According to r2SCAN+rVV10, the reaction Si-O + NH3 → Si-NH2 + H-O of one molecule with one Si-O bond in Si2N2O with an amorphous structure (at one 1.63 Å bond picked for a low transition state, with the attacked Si bonded to 3 O and 1 N, and the leaving O to 2 Si at an angle of 122° to the bond, before the molecule comes) (remark: a learned potential made the glass) has an atoms-in-molecules (AIM) charge on the Si undergoing attack of 3.19 e and a partial charge (Bader) on the leaving O of -1.63 e.
At the r2SCAN+rVV10 level, the reaction Si-O + HF → Si-F + H-O of one molecule with one Si-O bond in Hf2Si2O5N2 with an amorphous structure (at one 1.59 Å bond picked as typical, with the attacked Si bonded to 2 O and 2 N, and the leaving O to 1 Si and 1 Hf at an angle of 171° to the bond, in the product) (remark: a learned potential made the glass; other bonds change too; the attacked bond doesn't fully break) shows an atoms-in-molecules (AIM) charge on the Si undergoing attack of 3.20 e, a partial charge (Bader) on the leaving O of -1.44 e, an atoms-in-molecules (AIM) net charge of the molecule's fluorine of -0.86 e and an AIM charge on the hydrogen atom being transferred of 0.65 e.
According to r2SCAN+rVV10, the reaction Si-CH3 + HCl → Si-Cl + CH4 of one molecule with one Si-CH3 bond in organosilicate glass (SiCOH) with CH3/Si = 1 (Si22C22O33H66 model) (initial state with the molecule next to the bond, one site chosen for a low-lying TS, bond length 1.85 Å, attacked Si neighbors: 2 O + 2 C, leaving C neighbors: 3 H + 1 Si, angles to the bond: 111°, 111°, 113°) (remark: the glass is a bond-switching model) has an atoms-in-molecules (AIM) charge on the Si undergoing attack of 3.04 e, a partial charge (Bader) on the leaving C of -0.72 e, an atoms-in-molecules (AIM) net charge of the molecule's chlorine of -0.39 e and an AIM charge on the hydrogen atom being transferred of 0.38 e.
According to r2SCAN+rVV10, the reaction Si-O + H2O → Si-OH + H-O of one molecule with one Si-O bond in non-crystalline silicon oxycarbide containing 9 atom % C but no H (simulation cell Si42C10O64) (at one 1.68 Å bond picked for a low transition state and for a low product, with the attacked Si bonded to 3 O and 1 C, and the leaving O to 2 Si at an angle of 125° to the bond, before the molecule comes) (remark: the glass is a bond-switching model) has an atoms-in-molecules (AIM) charge on the Si undergoing attack of 3.14 e and a partial charge (Bader) on the leaving O of -1.61 e.
According to r2SCAN+rVV10, the reaction Si-O + H2O → Si-OH + H-O of one molecule with one Si-O bond in SiO2 with an amorphous structure (at one 1.65 Å bond picked for a low product, with the attacked Si bonded to 4 O, and the leaving O to 2 Si at an angle of 157° to the bond, at the transition state) (remark: a learned potential made the glass) has an atoms-in-molecules (AIM) charge on the Si undergoing attack of 3.26 e, a partial charge (Bader) on the leaving O of -1.56 e, an atoms-in-molecules (AIM) net charge of the molecule's oxygen of -1.44 e and an AIM charge on the hydrogen atom being transferred of 0.69 e.
At the r2SCAN+rVV10 level, the reaction Si-O + NH3 → Si-NH2 + H-O of one molecule with one Si-O bond in OSG (SiCOH) with two methyl groups per three Si atoms (modeled as Si27C18O45H54) (in the product structure for one 1.63 Å bond of the attacked SiO4 unit, selected for low transition-state energy, the leaving O bridging 2 Si at an angle of 126°) (remark: the glass is a bond-switching model) shows an atoms-in-molecules (AIM) charge on the Si undergoing attack of 3.23 e, a partial charge (Bader) on the leaving O of -1.48 e, an atoms-in-molecules (AIM) net charge of the molecule's nitrogen of -1.62 e and an AIM charge on the hydrogen atom being transferred of 0.64 e.
At the r2SCAN+rVV10 level, the reaction Si-C + CH3OH → Si-OCH3 + H-C of one molecule with one Si-C bond in amorphous hydrogenated silicon carbonitride (a-SiCN:H) containing 39 at.% hydrogen (Si36N22C28H54 model) (at one 1.89 Å bond picked for a low product, with the attacked Si bonded to 1 H, 1 N and 2 C, and the leaving C to 1 H and 3 Si at angles of 90°, 110° and 146° to the bond, at the transition state) (remark: the glass is a bond-switching model) shows an atoms-in-molecules (AIM) charge on the Si undergoing attack of 2.83 e, a partial charge (Bader) on the leaving C of -1.91 e, an atoms-in-molecules (AIM) net charge of the molecule's oxygen of -1.28 e and an AIM charge on the hydrogen atom being transferred of 0.42 e.
At the r2SCAN+rVV10 level, the reaction Si-C + H2O → Si-OH + H-C of one molecule with one Si-C bond in a-SiBCN (8 at.% H, Si28B24N54C8H10 supercell) (at one 1.82 Å bond picked for a low transition state, with the attacked Si bonded to 3 N and 1 C, and the leaving C to 1 B and 2 Si at angles of 106° and 133° to the bond, at the transition state) (remark: the glass is a bond-switching model; other bonds change too; the attacked bond doesn't fully break) shows an atoms-in-molecules (AIM) charge on the Si undergoing attack of 3.06 e, a partial charge (Bader) on the leaving C of -2.45 e, an atoms-in-molecules (AIM) net charge of the molecule's oxygen of -1.27 e and an AIM charge on the hydrogen atom being transferred of 0.42 e.
At the r2SCAN+rVV10 level, the reaction Si-Si + H2O → Si-OH + H-Si of one molecule with one Si-Si bond in silicon-rich amorphous SiN:H containing 13 at.% hydrogen (modeled as Si52N56H16) (at one 2.34 Å bond picked as typical, with the attacked Si bonded to 3 N and 1 Si, and the leaving Si to 2 N and 2 Si at angles of 98°, 118° and 121° to the bond, in the product) (remark: the glass is a bond-switching model) shows an atoms-in-molecules (AIM) charge on the Si undergoing attack of 3.13 e, a partial charge (Bader) on the leaving Si of 2.26 e, an atoms-in-molecules (AIM) net charge of the molecule's oxygen of -1.50 e and an AIM charge on the hydrogen atom being transferred of -0.70 e.
According to r2SCAN+rVV10, the reaction Si-O + H2O → Si-OH + H-O of one molecule with one Si-O bond in CaMgSi2O6 with an amorphous structure (before the molecule arrives, at one 1.7 Å bond selected for its low-energy transition state, attacked Si coordinated to 5 O, leaving O to 2 Si at 126° to that bond) (remark: a learned potential made the glass) has an atoms-in-molecules (AIM) charge on the Si undergoing attack of 3.25 e and a partial charge (Bader) on the leaving O of -1.63 e.
At the r2SCAN+rVV10 level, the reaction Si-O + H2O → Si-OH + H-O of one molecule with one Si-O bond in La2Si2O7 with an amorphous structure (at one 1.59 Å bond picked for a low transition state, with the attacked Si bonded to 4 O, and the leaving O to 1 Si and 2 La at angles of 105° and 141° to the bond, before the molecule comes) (remark: a learned potential made the glass) shows an atoms-in-molecules (AIM) charge on the Si undergoing attack of 3.21 e and a partial charge (Bader) on the leaving O of -1.53 e.
According to r2SCAN+rVV10, the reaction Si-CH3 + HF → Si-F + CH4 of one molecule with one Si-CH3 bond in organosilicate glass (SiCOH) with one methyl group to three Si (modelled as Si30C10O55H30) (at one 1.84 Å bond picked as typical, with the attacked Si bonded to 3 O and 1 C, and the leaving C to 3 H and 1 Si at angles of 111°, 111° and 111° to the bond, at the transition state) (remark: the glass is a bond-switching model) has an atoms-in-molecules (AIM) charge on the Si undergoing attack of 3.21 e, a partial charge (Bader) on the leaving C of -0.68 e, an atoms-in-molecules (AIM) net charge of the molecule's fluorine of -0.79 e and an AIM charge on the hydrogen atom being transferred of 0.47 e.
At the r2SCAN+rVV10 level, the reaction Si-H + H2O → Si-OH + H2 of one molecule with one Si-H bond in a-Si:H with 10 at.% H (H12Si108 model) (at one 1.5 Å bond picked for a low product, with the attacked Si bonded to 1 H and 3 Si, and the leaving H to 1 Si, in the product) (remark: a learned potential made the glass) shows an atoms-in-molecules (AIM) charge on the Si undergoing attack of 0.97 e and an atoms-in-molecules (AIM) net charge of the molecule's oxygen of -1.43 e.
At the r2SCAN+rVV10 level, the reaction Si-O + HCl → Si-Cl + H-O of one molecule with one Si-O bond in phosphosilicate glass (PSG) with P:Si = 1:8 (Si32P4O74 model) (at one 1.63 Å bond picked for a low product, with the attacked Si bonded to 4 O, and the leaving O to 2 Si at an angle of 137° to the bond, with the molecule beside it, before it reacts) (remark: the glass is a bond-switching model; the starting state may be no true minimum) shows an atoms-in-molecules (AIM) charge on the Si undergoing attack of 3.26 e, a partial charge (Bader) on the leaving O of -1.63 e, an atoms-in-molecules (AIM) net charge of the molecule's chlorine of -0.30 e and an AIM charge on the hydrogen atom being transferred of 0.31 e.
At the r2SCAN+rVV10 level, the reaction Si-O + HF → Si-F + H-O of one molecule with one Si-O bond in Si4O5N2 with an amorphous structure (at the saddle point for breaking a typical 1.59 Å bond between the Si under attack (4 O neighbors) and the leaving O (2 Si neighbors, bond angle 128°)) (remark: a learned potential made the glass; the attacked bond doesn't fully break; a higher saddle may lie on the way) shows an atoms-in-molecules (AIM) charge on the Si undergoing attack of 3.28 e, a partial charge (Bader) on the leaving O of -1.58 e, an atoms-in-molecules (AIM) net charge of the molecule's fluorine of -0.81 e and an AIM charge on the hydrogen atom being transferred of 0.70 e.
According to r2SCAN+rVV10, the reaction Si-F + H2O → Si-OH + HF of one molecule with one Si-F bond in fluorosilicate glass (SiOF) with 7% F (modelled as Si36F8O68) (at one 1.58 Å bond picked as typical, with the attacked Si bonded to F at 1.58, O at 1.60, O at 1.60 and O at 1.63 Å, and the leaving F to 1 Si, in the product) (remark: the glass is a bond-switching model) has an atoms-in-molecules (AIM) charge on the Si undergoing attack of 3.26 e and an atoms-in-molecules (AIM) net charge of the molecule's oxygen of -1.45 e.
According to r2SCAN+rVV10, the reaction Si-N + CH3OH → Si-OCH3 + H-N of one molecule with one Si-N bond in amorphous SiN:H containing 20 at.% hydrogen (modeled as Si44N62H26) (at one 1.76 Å bond picked as typical, with the attacked Si bonded to 4 N, and the leaving N to 1 H and 2 Si at angles of 103° and 121° to the bond, before the molecule comes) (remark: the glass is a bond-switching model) has an atoms-in-molecules (AIM) charge on the Si undergoing attack of 3.08 e and a partial charge (Bader) on the leaving N of -1.95 e.
According to r2SCAN+rVV10, the reaction Si-O + HF → Si-F + H-O of one molecule with one Si-O bond in amorphous SiOₓ with x = 1.75 (modelled as Si40O70) (at one 1.63 Å bond picked as typical, with the attacked Si bonded to 3 O and 1 Si, and the leaving O to 2 Si at an angle of 147° to the bond, at the transition state) (remark: the glass is a bond-switching model; the attacked bond doesn't fully break) has an atoms-in-molecules (AIM) charge on the Si undergoing attack of 2.38 e, a partial charge (Bader) on the leaving O of -1.55 e, an atoms-in-molecules (AIM) net charge of the molecule's fluorine of -0.83 e and an AIM charge on the hydrogen atom being transferred of 0.68 e.
At the r2SCAN+rVV10 level, the reaction Si-O + H2 → Si-H + H-O of one molecule with one Si-O bond in a-SiOCN (11 at.% H, Si40O40N18C10H14 supercell) (before reaction, with the molecule sitting by one 1.63 Å bond taken as typical, where the attacked silicon bonds to 3 O and 1 C and the departing oxygen bridges 2 Si at 160°) (remark: the glass is a bond-switching model) shows an atoms-in-molecules (AIM) charge on the Si undergoing attack of 3.14 e, a partial charge (Bader) on the leaving O of -1.64 e, a QTAIM charge of the molecule's attacking H atom of 0.00 e and an AIM charge on the hydrogen atom being transferred of -0.01 e.
At the r2SCAN+rVV10 level, the reaction Si-C + HF → Si-F + H-C of one molecule with one Si-C bond in organosilicate glass (SiCOH) with CH2 as a quarter of its bridges (modelled as Si32C16O48H32) (at one 1.85 Å bond picked as typical, with the attacked Si bonded to 2 O and 2 C, and the leaving C to 2 H and 2 Si at angles of 105°, 109° and 118° to the bond, at the transition state) (remark: the glass is a bond-switching model) shows an atoms-in-molecules (AIM) charge on the Si undergoing attack of 3.08 e, a partial charge (Bader) on the leaving C of -1.34 e, an atoms-in-molecules (AIM) net charge of the molecule's fluorine of -0.80 e and an AIM charge on the hydrogen atom being transferred of 0.42 e.
According to r2SCAN+rVV10, the reaction Si-CH3 + HCl → Si-Cl + CH4 of one molecule with one Si-CH3 bond in hydrogenated amorphous SiC with 42 atomic percent hydrogen (simulated as Si40C44H60) (at one 1.89 Å bond picked for a low product, with the attacked Si bonded to 4 C, and the leaving C to 3 H and 1 Si at angles of 104°, 109° and 122° to the bond, before the molecule comes) (remark: the glass is a bond-switching model) has an atoms-in-molecules (AIM) charge on the Si undergoing attack of 2.79 e and a partial charge (Bader) on the leaving C of -0.72 e.
At the r2SCAN+rVV10 level, the reaction Si-O + HF → Si-F + H-O of one molecule with one Si-O bond in borophosphosilicate glass with three B and two P to 14 Si (modelled as Si28B6P4O75) (at one 1.61 Å bond picked for a low product, with the attacked Si bonded to 4 O, and the leaving O to 1 B and 1 Si at an angle of 130° to the bond, at the transition state) (remark: the glass is a bond-switching model) shows an atoms-in-molecules (AIM) charge on the Si undergoing attack of 3.27 e, a partial charge (Bader) on the leaving O of -1.57 e, an atoms-in-molecules (AIM) net charge of the molecule's fluorine of -0.79 e and an AIM charge on the hydrogen atom being transferred of 0.69 e.
According to r2SCAN+rVV10, the reaction Si-O + H2O → Si-OH + H-O of one molecule with one Si-O bond in amorphous Si36O75H6 cell representing SiO2 with one OH per six silicon atoms (transition state for one 1.63 Å Si–O bond chosen for a low TS energy, attacked Si bonded to 4 O, leaving O bonded to 2 Si with a bond angle of 138°) (remark: the glass is a bond-switching model) has an atoms-in-molecules (AIM) charge on the Si undergoing attack of 3.27 e, a partial charge (Bader) on the leaving O of -1.56 e, an atoms-in-molecules (AIM) net charge of the molecule's oxygen of -1.38 e and an AIM charge on the hydrogen atom being transferred of 0.66 e.
According to r2SCAN+rVV10, the reaction Si-O + H2O → Si-OH + H-O of one molecule with one Si-O bond in amorphous HfSiO4 (at one 1.62 Å bond picked as typical, with the attacked Si bonded to 4 O, and the leaving O to 2 Si at an angle of 140° to the bond, at the transition state) (remark: a learned potential made the glass; the highest of 2 saddles) has an atoms-in-molecules (AIM) charge on the Si undergoing attack of 3.26 e, a partial charge (Bader) on the leaving O of -1.54 e, an atoms-in-molecules (AIM) net charge of the molecule's oxygen of -1.47 e and an AIM charge on the hydrogen atom being transferred of 0.69 e.
According to r2SCAN+rVV10, the reaction Si-O + HF → Si-F + H-O of one molecule with one Si-O bond in Zn2SiO4 with an amorphous structure (at one 1.6 Å bond picked for a low transition state, with the attacked Si bonded to 4 O, and the leaving O to 1 Si and 1 Zn at an angle of 109° to the bond, with the molecule beside it, before it reacts) (remark: a learned potential made the glass; other bonds change too; the molecule is no longer intact at the start) has an atoms-in-molecules (AIM) charge on the Si undergoing attack of 3.23 e, a partial charge (Bader) on the leaving O of -1.49 e, an atoms-in-molecules (AIM) net charge of the molecule's fluorine of -0.77 e and an AIM charge on the hydrogen atom being transferred of 0.70 e.
At the r2SCAN+rVV10 level, the reaction Si-Si + HF → Si-F + H-Si of one molecule with one Si-Si bond in amorphous SiOₓ with x = 1.5 (modelled as Si44O66) (at one 2.32 Å bond picked as typical, with the attacked Si bonded to 3 O and 1 Si, and the leaving Si to 2 O and 2 Si at angles of 97°, 109° and 130° to the bond, before the molecule comes) (remark: the glass is a bond-switching model) shows an atoms-in-molecules (AIM) charge on the Si undergoing attack of 2.40 e and a partial charge (Bader) on the leaving Si of 1.58 e.
At the r2SCAN+rVV10 level, the reaction Si-O + H2O → Si-OH + H-O of one molecule with one Si-O bond in Al2SiO5 with an amorphous structure (at one 1.61 Å bond picked for a low transition state, with the attacked Si bonded to 4 O, and the leaving O to 1 Si and 1 Al at an angle of 122° to the bond, before the molecule comes) (remark: a learned potential made the glass) shows an atoms-in-molecules (AIM) charge on the Si undergoing attack of 3.24 e and a partial charge (Bader) on the leaving O of -1.62 e.
At the r2SCAN+rVV10 level, the reaction Si-O + H2O → Si-OH + H-O of one molecule with one Si-O bond in Na2Si2O5 with an amorphous structure (at one 1.63 Å bond picked as typical, with the attacked Si bonded to 4 O, and the leaving O to 2 Si and 1 Na at angles of 117° and 122° to the bond, at the transition state) (remark: a learned potential made the glass; other bonds change too; the highest of 2 saddles; a higher saddle may lie on the way) shows an atoms-in-molecules (AIM) charge on the Si undergoing attack of 3.25 e, a partial charge (Bader) on the leaving O of -1.52 e, an atoms-in-molecules (AIM) net charge of the molecule's oxygen of -1.46 e and an AIM charge on the hydrogen atom being transferred of 0.67 e.